Simulation summary

Sn3Zn5Ni8 in Pm-3m
functional: r2SCAN
ΔE_f: -0.17 eV atom⁻¹

MoNaF4 in C2/c
functional: r2SCAN
ΔE_f: -2.74 eV atom⁻¹

AlScSi in I41md
functional: r2SCAN
ΔE_f: -0.45 eV atom⁻¹

Si2Te3I2 in C2/m
functional: r²SCAN+D4
ΔE_f: -0.16 eV atom⁻¹